Task: estimate the r2SCAN on r2SCAN+rVV10 geometries result for a surface O atom (bonded to H and 2 La, and to Ti of the adsorbate; 0.1 Å above the adsorbate-free surface's top heavy atom) beside the adsorbed product of the step O-Ti(NMe2)3* + H2O → O-Ti(NMe2)2(OH)* + HNMe2 (earlier: Ti(NMe2)4 binds at O-H and loses NMe2 as HNMe2) on hydroxylated hexagonal La2O3(0001), with 10.0 OH per nm² (coverage 0.83 per nm²) (remark: one of several forms of this termination; the surface is metastable, as it has a lower form; the product may have lower forms).
Answer: Bader charge of O (ground state) -1.31 e

Task: estimate the r2SCAN on r2SCAN+rVV10 geometries result for a surface O atom (bonded to Hf, and to Ta of the adsorbate; 0.1 Å below the adsorbate-free surface's top heavy atom) beside the adsorbed product of the step O-H* + TaCl5 → O-TaCl4* + HCl on amorphous HfO₂ bearing 6.7 OH groups per square nanometer (surface coverage 0.84 nm⁻²) (remark: one small patch, and a learned potential made the glass; the product may have lower forms).
Answer: Bader charge of O (ground state) -1.09 e and Bader charge of O (with the core hole, counting its charge) -0.69 e

Q: What does r2SCAN meta-GGA give for Cl on O's site next to Hf on Zr's site in monoclinic ZrO2 (space group P21/c) (charge +1, on the O site with 3 Zr at 2.05 to 2.16 Å)?
A: The Bader charge of O (one atom 4.9 Å from the defect's centre) is -1.35 e, the Bader charge of O (one atom 5.0 Å from the defect's centre) is -1.34 e and the Bader charge of O (one atom 5.4 Å from the defect's centre) is -1.34 e.